DFT results

Task: estimate the phonons at Γ and the response to a field (r²SCAN+rVV10) result for RaPo (Fm-3m, No. 225) (temperature: 600, bands: hse06, carriers: electrons, doping: 19).
Answer: DC dielectric constant specified in the AMSET settings 11.5 and effective polar-optical-phonon (POP) energy 13 meV

Q: What does phonons at Γ and the response to a field (r²SCAN+rVV10) give for Ag3Au3Nb2Te8 (R3m) (temperature: 300, bands: hse06, carriers: holes, doping: 19)?
A: The DC dielectric constant specified in the AMSET settings is 9.3 and the effective polar-optical-phonon (POP) energy is 12 meV.